First-principles data

We ran MACE-MPA-0 (machine-learned potential) on HfSe4V in Pc (remark: without LO-TO splitting) and found that its highest zone-center phonon frequency is 202 cm⁻¹.

We ran GGA-PBEsol on O6ScSr2V in P4/mmm (under an applied pressure of 2 GPa) and found that its volume is 12.1 Å³ per atom.

When delta-molybdenum mononitride in P6_3mc (ε_[0001] = +1%, uniaxial) is calculated with GGA-PBE, the lattice constant a is 5.721 Å, the lattice constant c is 5.723 Å, the density is 9.004 g/cm³, the mean distance to the nearest neighbour is 2.152 Å, the shortest distance from Mo to its first shell of neighbours is 2.136 Å and the longest distance from Mo to its first shell of neighbours is 2.235 Å. As measured, unstrained MoN (hexagonal) has a density of 9.18 g/cm³ (theoretical (full) density). As measured, unstrained MoN (hexagonal, N superlattice, P63mc) has a = 5.725, c = 5.608 Å.

When cubic aluminum phosphide ((110)-plane biaxial strain: -2.4%) is calculated with GGA-PBE, the lowest optical phonon at the zone centre (negative if imaginary) is 439.8 cm⁻¹.

We ran GGA-PBE on Cl2CsRb in P4/mmm ((001)-plane biaxial strain: +1%) and found that its strain normal to the (001) plane is -0.285 %.

We ran GGA-PBEsol on VNiSi in F-43m (+1.5% biaxial strain in the (111) plane) and found that its density of states within about 0.2 eV of the Fermi level is 1.336 states/eV per atom, its mean Fermi velocity is 1.384 10⁵ m/s, its spin polarisation near the Fermi level is 80.28 %, its largest spin moment on one atom is 0.697 μB, its energy relative to the unstrained cell is 5.886 meV/atom and its mean in-plane stress, positive in tension is 4.732 GPa.

We ran PBE+SOC on MnNiSe2 in P-3m1 (using the FeNiSe2 cell parameters) and found that its density of states within about 0.2 eV of the Fermi level is 0.618 states/eV per atom, its mean Fermi velocity is 2.939 10⁵ m/s and its largest spin moment on one atom is 2.896 μB.

We ran GGA-PBE on Al4CuRh in I422 (ε_[110] = +2%, uniaxial) and found that its lattice constant a is 6.078 Å, its lattice constant c is 5.035 Å, its density is 4.902 g/cm³, its mean distance to the nearest neighbour is 2.572 Å, its shortest distance from Rh to its first shell of neighbours is 2.517 Å and its longest distance from Rh to its first shell of neighbours is 2.617 Å.

We ran MACE-MPA-0 (machine-learned potential) on Li2NbO6Ta in Pmm2 and found that its volume is 13.0 Å³ per atom.

When Ag5InSn2 in Pmm2 (at 2 GPa) is calculated with LDA, the density of states within about 0.2 eV of the Fermi level is 0.258 states/eV per atom.

When CuIrNi in P3m1 is calculated with MACE-MPA-0 (machine-learned potential), the elastic constant C44 is 78.00 GPa, the Poisson's ratio (Hill average) is 0.310, the longitudinal speed of sound in a polycrystal is 5.050 km/s, the transverse speed of sound in a polycrystal is 2.648 km/s and the elastic Debye temperature is 378.1 K.

We ran GGA-PBEsol on BaPd2 in Fd-3m (using the CaPd2 cell parameters) and found that its lowest optical phonon at the zone centre (negative if imaginary) is 80.60 cm⁻¹.

We ran rVV10 on GeBi2Se2Te2 in R3m (remark: without LO-TO splitting) and found that its highest zone-center phonon frequency is 175 cm⁻¹.

When SnSi4 in Imma is calculated with PET-OMat-S (machine-learned potential), the volume is 23.1 Å³ per atom.

When Bi2HfSb4Sr in P4/mmm ((001)-plane biaxial strain: +1%) is calculated with r²SCAN (remark: doubtful), the density of states at the Fermi level is 0.596 states/eV per atom.

We ran revPBE on HfS2Te2W in P-6m2 ((0001) biaxial strain, ε∥ = -3%, ε⊥ = 0) and found that its theoretical band gap is 0.00 eV.

We ran LDA on manganese sulfide in P6_3/mmc (under an applied pressure of 3 GPa) (remark: doubtful) and found that its mean Fermi velocity is 1.953 10⁵ m/s.

We ran EAM (force field) on Al3CuNi2 in Pm ((100)-plane biaxial strain: +1.5%) (remark: doubtful: it relaxed to a cell whose proportions differ from the given one's by over 8%) and found that its energy relative to the unstrained cell is 2.398 meV/atom and its mean in-plane stress, positive in tension is 1.840 GPa.

We ran GGA-PBE on HfN3TiZr in P-3m1 (P-3m1-type order, 33% pairs of dissimilar atoms) (remark: doubtful: it includes the strain energy of another functional's geometry) and found that its energy relative to the P3m1 order is 1.237 meV/atom.

When CoGePt5Si2 in Pm ((001)-plane biaxial strain: +1%) is calculated with GGA-PBEsol, the longest distance from Co to its first shell of neighbours is 2.383 Å and the strain normal to the (001) plane is -1.205 %.

When zinc tantalate in C2/m (under an applied pressure of 5 GPa) is calculated with PBE0@PBE, the theoretical smallest direct gap is 6.611 eV. Measurements on ZnTa2O6 (Pbcn) at ambient pressure find a band gap of 4.36 eV.

When As2GaIn in P3m1 is calculated with HSE, the theoretical band gap is 0.47 eV. In experiments on Ga0.5In0.5As (alloy), the band gap is 0.8 eV (polycrystal, 100 K, direct, n = 5e16 to 2.5e18 cm-3, photoconductivity).

We ran rev-vdW-DF2 on PbS2Se2W in P2/m (ε_[001] = +1.6%, uniaxial) and found that its longest distance from W to its first shell of neighbours is 2.515 Å and its mean transverse strain is -0.722 %.

When SmAuSi in P4/nmm is calculated with GGA-PBE, the density of states within about 0.2 eV of the Fermi level is 2.745 states/eV per atom, the spin polarisation near the Fermi level is 76.54 % and the largest spin moment on one atom is 5.419 μB.

When CoFe2Ni in R-3m is calculated with GGA-PBEsol, the net magnetic moment is 1.77 μB per atom.

We ran GGA-PBE on MgO2Zn in C2/m and found that its theoretical band gap is 2.01 eV. Experimentally, Mg0.5Zn0.5O (alloy) has a band gap of 4.5 eV (film).

When C3Hf3NTi in R3m ((0001)-plane biaxial strain: +1%) is calculated with GGA-PBE, the density of states within about 0.2 eV of the Fermi level is 0.144 states/eV per atom, the energy relative to the unstrained cell is 3.946 meV/atom and the mean in-plane stress, positive in tension is 5.372 GPa.

When ClCsHK in P4mm (+2.4% [001] uniaxial strain, lateral dimensions fixed) is calculated with LDA (remark: doubtful), the hole mass (harmonic mean over directions) is 1.102 m_e.

When lithium hydrosulfide in Ama2 is calculated with GGA-PBE, the energy relative to the Pcca structure is 0.000 meV/atom.

When Ca2F6Mg in Immm is calculated with PBE+D3(BJ) (remark: doubtful), the hole mass (harmonic mean over directions) is 2.181 m_e.

We ran GGA-PBEsol on KMgN2Y in P-4m2 and found that its volume is 21.2 Å³ per atom.

We ran GGA-PBE on Co3Pd in Pmmm and found that its net magnetic moment is 1.37 μB per atom.